Computed values

PBE predicts that rhombohedral InGaO3 (indium gallium oxide) [R3c, rhombohedral] (R3 ordering, 100% unlike pairs) has a calculated bandgap energy of 1.4 eV. Experiment gives InGaO3 (β-Ga2O3 type, C2/m) a band gap of 3.3 eV (approximate).
r²SCAN predicts that monoclinic YSc3Al2N6 (yttrium scandium aluminum nitride) [C2, monoclinic] (-1% (001) biaxial strain) has an electron effective mass m* of 0.33 m_0.